Simulation summary

Calculations on monoclinic TiTaO<sub>4</sub> (C2) with r²SCAN+U yield a computed E<sub>g</sub> (direct) of 0.51 eV.